Within derived from the RPA on formation and cohesion (on r2SCAN's orbitals), H4 Ti2 Zr1 (space group I41/a, #88) is found to have a formation energy per H atom by the RPA of -0.727 eV.